Computed values

amorphous InGaZnO₄ with a low mass density of 5.53 g cm⁻³, Ga atom (neighbours O at 1.85, 1.88 and 1.88 Å; H at 1.55 Å; nearest metal Zn at 3.09 Å; 1.55 Å from the defect) at an O vacancy holding one H (charge -1; as H on metal; the missing O was bonded to 1 Ga and 2 Zn; nearest metals Ga at 1.6 Å, Zn at 2.4 Å, Zn at 2.8 Å, Zn at 3.3 Å and Ga at 3.3 Å) / LAK on r2SCAN geometries (remark: such values missed their lab check; a learned potential made the glass; metals trap two of the electrons, and in HSE06 such forms are almost never as stable as charge +1) / quadrupole coupling C_Q of ⁷¹Ga -24.9 MHz / field-gradient asymmetry η 0.04